At the SOGGA11 level, cubic intermetallic MgTiPtPd (F4̄3m, cubic) shows a DOS within ~0.2 eV of E_F of 0.787 states/eV per atom, an avg. Fermi velocity v_F of 3.733 10⁵ m/s, a Voigt–Reuss–Hill shear modulus of 34.11 GPa, a Young's modulus E in the Hill approximation of 94.64 GPa, an elastic stiffness c11 of 154.1 GPa and an elastic stiffness c12 of 132.8 GPa.

According to PBE0, tetragonal cesium barium chloride (Cs₂BaCl₄) (I4/mmm, tetragonal) has a calculated minimum direct energy gap of 6.608 eV.

At the r2SCAN meta-GGA level, SrBaZnN2 (I4mm) (remark: doubtful: two programs disagree under PBEsol) shows a m_e* of 0.76 m_e.

According to DFT (PBEsol), ScInY2N4 (C2/m) has an enthalpy of formation of -1.39 eV/atom.